Calculated properties

P-6m2 WN(10-10) on F-43m BAs(110)
functional: r2SCAN+rVV10 with HSE06 band edges
remark: this method failed a lab check: a barrier's change between two metals on one substrate
n-type SBH: 1.54 eV
p-type SBH: 0.21 eV

HfGe2 on AlN(10-10)
functional: r2SCAN with HSE06 band edges
remark: this method failed its lab check
n-type SBH: 2.45 eV
p-type SBH: 3.16 eV

NbRu (101) [P4/mmm] contact on MgB4 (101) [Pnma]
functional: r2SCAN+rVV10 with HSE06 band edges
remark: this method failed a lab check: a barrier's change between two metals on one substrate
n-type SBH: 0.43 eV
p-type SBH: 0.24 eV

Ni3Sn4 on 4H-SiC(0001)
functional: r2SCAN with HSE06 band edges
remark: this method failed its lab check
n-type SBH: 1.46 eV
p-type SBH: 1.68 eV

Pb (001) on top of BAs (110)
functional: r2SCAN+rVV10 with HSE06 band edges
n-type SBH: 1.56 eV

YCu5 (10-10) [P6/mmm] contact on BaO (100) [Fm-3m]
functional: r2SCAN+rVV10 with HSE06 band edges
remark: this method failed a lab check: a barrier's change between two metals on one substrate
n-type SBH: 1.00 eV
p-type SBH: 2.23 eV

Cmcm V2B3(010) on F-43m ZnTe(110)
functional: r2SCAN+rVV10 with HSE06 band edges
remark: this method failed a lab check: a barrier's change between two metals on one substrate
n-type SBH: 0.97 eV
p-type SBH: 1.06 eV

V2H/ZnO (10-10) interface
functional: r2SCAN with HSE06 band edges
remark: this method failed its lab check
n-type SBH: -0.17 eV
p-type SBH: 2.67 eV

YPd3 (110) [Pm-3m] contact on SiO2 (01-11) [P3_221]
functional: r2SCAN+rVV10 with HSE06 band edges
remark: this method failed a lab check: a barrier's change between two metals on one substrate
n-type SBH: 3.11 eV
p-type SBH: 4.75 eV

TiIr/In2AsP (001) interface
functional: r2SCAN with HSE06 band edges
remark: this method failed its lab check
n-type SBH: -0.27 eV
p-type SBH: 1.02 eV

HfGe2 (010) [Cmcm] contact on Sr3Sn2O7 (100) [Cmcm]
functional: r2SCAN+rVV10 with HSE06 band edges
remark: this method failed a lab check: a barrier's change between two metals on one substrate
n-type SBH: 0.27 eV
p-type SBH: 3.86 eV

Zr3Ge (110) [P4_2/n] contact on GdScO3 (100) [Pnma]
functional: r2SCAN+rVV10 with HSE06 band edges
remark: this method failed a lab check: a barrier's change between two metals on one substrate; 4f levels left out
n-type SBH: 1.69 eV
p-type SBH: 4.59 eV

TiSe/AlSb (001) interface
functional: r2SCAN with HSE06 band edges
remark: this method failed its lab check
n-type SBH: 1.25 eV
p-type SBH: 0.32 eV

Tm/CdS (000-1) interface
functional: r2SCAN with HSE06 band edges
remark: this method failed a lab check: a barrier's change between two contacts on one III–V crystal; this method failed a lab check: a barrier's change between two nitrides or other such compounds on Si or Ge; 4f levels left out
n-type SBH: 0.21 eV
p-type SBH: 1.96 eV

Pt(001) on MgTiO3(10−14) (ilmenite structure)
functional: r2SCAN+rVV10 with HSE06 band edges
n-type SBH: 1.88 eV

ZrSi2 (001) [Cmcm] contact on Si3Ge (112) [P-4m2] [diamond structure (110)]
functional: r2SCAN+rVV10 with HSE06 band edges
remark: this method failed a lab check: a barrier's change between two metals on one substrate
n-type SBH: 0.32 eV
p-type SBH: 0.50 eV